Simulation summary

According to transition-state theory on optB88-vdW//r2SCAN+rVV10, the reaction [C4H9S]* + Hf(OiPr)4 → OiPr* + [C4H9S]Hf(OiPr)3 (Hf(OiPr)4 = tetraisopropoxohafnium) at a full inhibitor layer of butanethiol (bound by BuSH → C4H9S* + ½ H2; 5.7 per nm²), less one molecule per cell, on Ru (0001), bare (surface cell area 1.57 nm², p = 10 Pa) (remark: not checked against measurements; a structure isn't fully relaxed; from a constrained structure, not a true saddle; with estimated vibrations) has a log k (base 10, k in s⁻¹) for the surface reaction from the adsorbed state at 250 °C of -35.5.